Formula  System  Method  Remark  E_seg,min (from a bulk Mo interstitial site, negative if bound) [eV]
bcc Mo Σ13 (431)[-111] symmetric tilt grain boundary containing B  Γ = 1/1.01 atoms/nm²  PBEsol  the same calculation in r2SCAN missed its lab check  -2.59